{"compound": "Sc6S2Se2Te5", "space_group": "#12", "method": "r2SCAN+D3(BJ)", "average first-shell bond length around the Sc site [Å]": 2.782}